{"formula": "MnO", "sg": "P63mc", "case": "on the lattice of CdO", "xc": "r2SCAN meta-GGA", "lowest optical phonon frequency at Γ (imaginary shown as negative) [1/cm]": 71.52}
{"formula": "orthorhombic SnPb4S3Se2", "sg": "No. 44", "xc": "SCAN+rVV10", "mean atomic volume [Å³/atom]": 27}